According to PBEsol ΔSCF on r²SCAN geometries, a Ru atom (bonded to 9 Ru at 2.56 to 2.78 Å; in the electrode's outer plane) in a stack of amorphous HfO2 between Ru(0001) electrodes (remark: atoms' shifts narrowly missed their lab check; one small model of the interface; the stack has a lower, rebuilt form) has an EB^F(Ru 3d, solid) − EB^V(Ru 3d, RuO4 gas) of -14.97 eV, a shift in Ru 3d binding energy from its average over the electrode's interior ruthenium atoms of -0.39 eV, an initial-state shift ΔEB of the Ru 3d level relative to its mean in the interior of the electrode of -0.28 eV and a final-state (screening) contribution to the Ru 3d binding-energy shift, referenced to the electrode-interior average of -0.11 eV.
At the PBEsol ΔSCF on r²SCAN geometries level, a Ru atom (bonded to 12 Ru at 2.63 to 2.72 Å; 4.2 Å into the electrode from the electrode's outer plane) in a stack of amorphous SiO2 between Ru(0001) electrodes with 1.1 more O per nm² (remark: atoms' shifts narrowly missed their lab check; one small model of the interface) shows an EB^F(Ru 3d, solid) − EB^V(Ru 3d, RuO4 gas) of -14.57 eV, a shift in Ru 3d binding energy from its average over the electrode's interior ruthenium atoms of 0.02 eV, an initial-state shift ΔEB of the Ru 3d level relative to its mean in the interior of the electrode of 0.02 eV and a final-state (screening) contribution to the Ru 3d binding-energy shift, referenced to the electrode-interior average of 0.00 eV.